DFT results

chalcopyrite CuGaSe2 [I-42d], -0.5% biaxial strain in the (100) plane by r²SCAN => energy relative to the unstrained cell 0.296 meV/atom, mean in-plane stress, positive in tension -0.442 GPa
D019 WCo3 [#194], -2% strain applied along the [0001] axis by PET-OMat-S (machine-learned potential) => energy relative to the unstrained cell 6.522 meV/atom, uniaxial stress, positive in tension -9.101 GPa